Computed values

Within HISS, ordered Hf₀.₅Ti₀.₅Zr₂In₂ in P4/m is found to have a calculated energy band gap of 0.00 eV.

Within HSE, BiNbO4 in Cmc21 (-2% uniaxial strain along [100]) is found to have a calculated energy band gap of 3.80 eV. When unstrained BiNbO4 (phase not stated) is measured, the band gap is 2.6 eV.

Within r²SCAN+D3(BJ)+SOC, C₁₀H₄Bi₂S₂ in P2₁/c ((001) biaxial strain, ε∥ = +2%, ε⊥ = 0) is found to have a calculated energy band gap of 0.00 eV.

CaCdOS in P6₃mc (+1% uniaxial deformation along [0001]) was studied in HSE, where its calculated energy band gap equals 2.78 eV.

Within sX-LDA, ScPb2TaO6 in P4/mbm is found to have a calculated energy band gap of 2.35 eV.

ordered MoSe₀.₂₅Te₁.₇₅ in Pm was studied in LDA, where its calculated energy band gap equals 0.68 eV.

Hf2TaSe6 in R-3 (-1.6% biaxial strain in the (0001) plane) was studied in rev-vdW-DF2, where its calculated energy band gap equals 0.00 eV.

Na2PtS2 in Immm (+0.8% uniaxial strain along [010]) was studied in optPBE-vdW, where its calculated energy band gap equals 0.67 eV.

intermetallic Pt₄CoAl₅ in P4/mmm (+3% shear deformation between [001] and [100]) was studied in HSE, where its calculated energy band gap equals 0.00 eV.

Pd3Ag in Cmmm was studied in r²SCAN, where its calculated energy band gap equals 0.00 eV.

Within LDA, CaNi2Sb2 in I4/mmm (on the lattice of SrNi2Sb2) is found to have a calculated energy band gap of 0.00 eV.

Within AM05, NbCo2 in P63/mmc (-1% uniaxial strain along [0001]) is found to have a calculated energy band gap of 0.00 eV. As measured, unstrained NbCo2 (MgCu2 type, Fd-3m) has a band gap of 0 eV (a metal, no gap).

CoGeO2 in Cm (on the lattice of MnGeO2) was studied in rev-vdW-DF2, where its calculated energy band gap equals 0.00 eV.

Ba2Sc2O5 in Pbam (at 8 GPa) was studied in HSE, where its calculated energy band gap equals 4.32 eV.

magnesium niobium nitride (Mg₂NbN₃) in Cmce was studied in DSH, where its calculated energy band gap equals 2.65 eV.

Within HSE, HfPo in F4̄3m is found to have a calculated energy band gap of 0.00 eV.

Within r²SCAN+D3(BJ), SbSe in Imm2 (-1.5% biaxial strain in the (010) plane) is found to have a calculated energy band gap of 0.00 eV.

Within PBEsol+DMFT, NbMo₃Se₅Te₃ in P3m1 is found to have a calculated energy band gap of 0.00 eV.

titanium hafnium oxide (Ti₃HfO) in Pm3̄m was studied in r²SCAN+rVV10, where its calculated energy band gap equals 0.00 eV.

Within r²SCAN, silver bismuth antimonide (AgBi₂Sb) in Pmmm is found to have a calculated energy band gap of 0.00 eV.

strontium tin telluride (Sr₂SnTe₃) in P3̄m1 (in the Ca₂SnTe₃ lattice) was studied in GW (G₀W₀@r²SCAN), where its calculated energy band gap equals 2.02 eV.

Within GGA-PBEsol, Pb2Ta2O7 in Fd-3m (on the lattice of Ca2Ta2O7) is found to have a calculated energy band gap of 1.42 eV.

beryllium mercury telluride (Be₄HgTe₅) in I4̄m2 was studied in MGGAC, where its calculated energy band gap equals 1.97 eV.

Within HSE06+D3, ordered Ga₀.₈₇₅Al₀.₁₂₅Te₀.₃₇₅Se₀.₆₂₅ in P3m1 (under 8 GPa pressure) is found to have a calculated energy band gap of 0.75 eV.